Computed values

When half-Heusler GdNiSb is calculated with HSE06 hybrid DFT, the computed least direct gap is 1.55 eV and the computed band gap with spin-orbit coupling is 0.47 eV.